DFT results

With r2SCAN+rVV10, we obtain for Ta3Bi2RbCs2O12 in Cm a volume of 19 Å³/atom.
Calculations on BiAlTeO6 in P-31c with HSE06 yield a computed band gap of 3.8 eV.
With an optimally tuned hybrid with spin-orbit coupling, we obtain for CuKTe in P63/mmc a computed band gap of 2.2 eV.
With HSE06, we obtain for Sc7Bi8AcSr16O48 in P-1 a volume of 14 Å³/atom.
Calculations on BeAl7Ta16O48 in Cmmm with r2SCAN yield a volume of 11 Å³/atom.
Calculations on Al3ZnGeN5(10-2) in P21 with r2SCAN yield an ionization potential of 5.6 eV.
With HSE06, we obtain for Ag2Ge13O24 in P2/m a computed band gap of 0.0 eV.
With r2SCAN, we obtain for the (0001) surface of takedaite (Ca3B2O6) a surface energy of 0.7 J/m2.
With r2SCAN, we obtain for Al6CoNb14C7 in P63/m a shear modulus of 112 GPa and a Young's modulus of 279 GPa.
Calculations on WSb11As12Te36 in Pm with r2SCAN+rVV10 yield a density of 6.23 g/cm³, an energy above competing phases of 37 meV/atom, a cohesive energy of 2.80 eV/atom and a states at Fermi level of 0.00 per eV per atom.
With HSE06+D3, we obtain for Cd(OH)Cl in P63mc a magnetic moment of 0.0 μB/atom.
Calculations on Eu3B2O6(20-1) in C2/c with r2SCAN yield a work function of 2.5 eV.
With PBEsol, we obtain for ZnBaSi in P-6m2 a density of 4.98 g/cm³, an energy above competing phases of -2 meV/atom and a states at Fermi level of 0.36 per eV per atom.
With r2SCAN, we obtain for AlAg3O4 in P-43n a shear modulus of 27 GPa and a Young's modulus of 76 GPa.
With r2SCAN+rVV10, we obtain for GeSi4C5 in P63mc a density of 3.83 g/cm³, an energy above competing phases of 83 meV/atom and a cohesive energy of 6.36 eV/atom.
Calculations on IrTi5O12 in F222 with r2SCAN+U yield a formation energy of -2.8 eV/atom.
With HSEsol, we obtain for GdGe26Si26Bi in R3m a computed band gap of 0.5 eV.
With r2SCAN, we obtain for SrBaO2 in P4/mmm a magnetic moment of 0.0 μB/atom.
With r2SCAN, we obtain for NiCuO2 in R-3m a density of 6.21 g/cm³, an energy above competing phases of 31 meV/atom, a cohesive energy of 4.50 eV/atom and a states at Fermi level of 0.45 per eV per atom.
With r2SCAN+rVV10, we obtain for AlCdAg2CsS4 in P2/c a formation energy of -0.8 eV/atom.
With r2SCAN, we obtain for Ru3V in C2/m a volume of 14 Å³/atom.
With r2SCAN, we obtain for CdPtO3 in Pnma a density of 10.29 g/cm³, an energy above competing phases of 96 meV/atom and a cohesive energy of 3.88 eV/atom.
Calculations on AlInO2 in R-3m with r2SCAN+rVV10 yield a magnetic moment of 0.0 μB/atom.
With r2SCAN, we obtain for Re10VTiN6 in P-6m2 a magnetic moment of 0.0 μB/atom.
With r2SCAN, we obtain for Os4Y5Ge10 in P4/mbm a shear modulus of 54 GPa and a Young's modulus of 141 GPa.
With r2SCAN, we obtain for Al6Ga5Mg2Li11O24 in C2/m a shear modulus of 103 GPa and a Young's modulus of 252 GPa.
Calculations on MoLiO3 in P-1 with r2SCAN+rVV10 yield a computed band gap of 1.2 eV.
With r2SCAN+rVV10, we obtain for the (130) surface of CsBiTe2 in C2/c a surface energy of 0.2 J/m2.
Calculations on Pt6Ni10SiTe31(0001) in P3m1 with the study of adsorption in HSE06+D4 (starting from r2SCAN's structures) yield an adsorption energy of H by HSE06+D4 of -0.66 eV, an adsorption energy of S by HSE06+D4 of -0.71 eV and an adsorption energy of H less that of S by HSE06+D4 of 0.05 eV.
Calculations on Ti15S28 in R32 with r2SCAN+rVV10 yield a computed band gap of 0.0 eV.
Calculations on Ga3RbO5 in Pna21 with r2SCAN yield a density of 4.67 g/cm³, an energy above competing phases of 39 meV/atom and a cohesive energy of 4.63 eV/atom.
With r2SCAN, we obtain for AlK3O3(001) in C2/m a surface energy of 0.6 J/m2.